| compound | space group | system | method | remark | result |
|---|---|---|---|---|---|
| Ba₂P | #166 | - | DFT-r2SCAN | the magnetic order is undecided | max. atomic moment 0.05 Bohr magnetons; spontaneous magnetization 0.07 T; magnitude of the spin polarisation of the Fermi-level density of states 28 % |
| In₂SbSe₂ | #166 | - | r2SCAN+rVV10 | - | volume per atom 30.7 Å³ per atom |
| La₂Pt₅Bi₃ | #72 | (100) face | DFT-r2SCAN | - | work function φ 2.70 eV |
| Ca2Cu6Pt7AuO24 | P-1 | - | r2SCAN+U | - | formation energy -0.96 eV per atom |
| Rb₂Ba₄Mn₅TeO₁₈ | #164 | - | r2SCAN+U | - | density 5.43 g cm⁻³; energy above the convex hull of competing phases 34 meV per atom |
| Zn₅Sb₄O₁₅ | #158 | - | DFT-r2SCAN | - | density 6.69 g cm⁻³; energy above the convex hull of competing phases 57 meV per atom; cohesive energy 4.07 eV per atom |
| Ba₅SrMg₂Si₄O₁₆ | #13 | (001) face | DFT-r2SCAN | - | ionization potential (IP) 5.44 eV |
| Bi₄In₂S₉ | #165 | - | DFT-HSE06 | - | calculated minimum direct energy gap 1.26 eV; calculated SOC-corrected band gap 0.86 eV |
| GdAgMg8Hg22Te32 | Cm | - | r2SCAN+rVV10 | - | formation energy -0.41 eV per atom |
| HfGeO4 | P21/c | - | DFT-HSE06 | - | calculated minimum direct energy gap 5.31 eV |
| Sr2PtHfO6 | P21/c | - | DFT-r2SCAN | - | total magnetic moment per atom 0.00 μB per atom |
| PbBiTe3 | R3m | - | RPBE | on (0001) | DFT-RPBE potential of zero charge (pzc) 0.54 V; EDL capacitance calculated with the RPBE functional 13.8 μF/cm² |
| Ca₃Hf₅Zr₂N₁₀ | #12 | - | DFT-r2SCAN | - | elastic shear modulus 165 GPa; Young's modulus 395 GPa |
| Mn2Ga2C | P63/mmc | - | DFT-r2SCAN | - | elastic shear modulus 79 GPa; Young's modulus 194 GPa |
| CdZn2Sn3N6 | Pc | (100) surface | r2SCAN+rVV10 | - | surface energy γ 1.76 J/m^2 |
| Sc₇Al₉O₂₄ | #8 | - | DFT-r2SCAN | - | density 4.25 g cm⁻³; energy above the convex hull of competing phases 42 meV per atom; cohesive energy 6.72 eV per atom |
| Fe4Ni15Ge | Cm | - | DFT-r2SCAN | - | max. atomic moment 3.19 Bohr magnetons; spontaneous magnetization 1.19 T; magnitude of the spin polarisation of the Fermi-level density of states 54 %; energy advantage of parallel spin alignment over the best alternative arrangement 8 meV per magnetic atom |
| Ba₃MgTiWO₉ | #186 | - | DFT-r2SCAN | - | volume per atom 13.8 Å³ per atom |
| rhombohedral Sb₂Te₃ | - | - | r2SCAN+rVV10 | - | Wulff-shape surface energy Σγ_hkl A_hkl/ΣA_hkl 0.28 J/m^2; fractional area of the dominant set of symmetry-equivalent faces on the Wulff polyhedron 40 %; flatness of the Wulff polyhedron 2.09; elongation of the Wulff polyhedron 1; sphericity of the equilibrium crystal shape 0.87; energy of formation for a particle 5 nanometres in size -0.054 eV per atom |
| CuMgSi₂O₆ | #14 | - | DFT-HSE06 | - | calculated minimum direct energy gap 4.08 eV |
| Al₃H₆B₂C₃P₅O₂₀ | #4 | - | DFT-HSE06 | - | calculated minimum direct energy gap 6.73 eV; energy above the convex hull of competing phases 24 meV per atom |
| NbIrSi | #216 | - | DFT-HSE06 | - | calculated band gap 1.16 eV |
| Li₂₅Zr₁₂CN₂₃ | #8 | - | DFT-r2SCAN | - | volume per atom 10.0 Å³ per atom |
| SrMo₄Re₂Se₈ | #2 | (101̄) face | DFT-r2SCAN | - | surface energy γ 0.44 J/m^2 |